compound & system & theory & remark & initial-state Zn 1s core-level binding energy shift relative to the Zn average in the defect-free film [eV] & Zn 1s binding energy shift in the initial-state approximation, relative to the same atom without the defect [eV] \\
\hline
a-GaZnO (Ga:Zn = 1:5) & Zn atom (bonded to 4 O; 3.52 Å from the defect) at an O vacancy (charge +2; the missing O was bonded to 2 Ga and 1 Zn; nearest metals Ga at 1.9 Å, Zn at 2.2 Å, Zn at 3.3 Å, Zn at 3.5 Å and Zn at 3.5 Å) & DFT-r2SCAN & not checked against measurements; a learned potential made the glass; includes a lasting rearrangement of the glass; without the cell's charged background, about 0.2 eV higher per unit of positive charge; with the core hole its sign may differ & -0.24 & 0.20 \\
a-InZnO (In:Zn = 1:2) & Zn atom (bonded to 4 O; 3.41 Å from the defect) at an O vacancy (charge +2; the missing O was bonded to 2 In and 2 Zn; nearest metals In at 2.2 Å, Zn at 2.2 Å, In at 2.3 Å, Zn at 2.8 Å and Zn at 3.4 Å) & DFT-r2SCAN & not checked against measurements; a learned potential made the glass; without the cell's charged background, about 0.2 eV higher per unit of positive charge; with the core hole its sign may differ & 0.08 & 0.00 \\
amorphous InGaZnO$_4$ cooled from the melt at 3 K/ps & Zn atom (bonded to 3 O and 1 H; to 4 O without the defect; 1.79 Å from the defect) at an O vacancy holding one H (charge +1; as H on metal; the missing O was bonded to 1 In, 1 Ga and 1 Zn; nearest metals Ga at 1.9 Å, Zn at 1.9 Å, In at 2.2 Å, Ga at 3.5 Å and Ga at 3.5 Å) & DFT-r2SCAN & not checked against measurements; a learned potential made the glass; without the cell's charged background, about 0.2 eV higher per unit of positive charge; with the core hole its sign may differ & 0.87 & 1.12 \\
a-InZnO (In:Zn = 1:1) & Zn atom (neighbours O at 1.92, 1.94 and 1.95 Å; H at 1.65 Å; nearest metal In at 2.90 Å; 1.65 Å from the defect) at an O vacancy holding one H (charge +1; as H on metal; the missing O was bonded to 3 In and 1 Zn; nearest metals Zn at 1.8 Å, In at 2.2 Å, In at 2.3 Å, In at 2.8 Å and In at 2.9 Å) & DFT-r2SCAN & not checked against measurements; a learned potential made the glass; without the cell's charged background, about 0.2 eV higher per unit of positive charge; with the core hole its sign may differ & 0.95 & 0.75 \\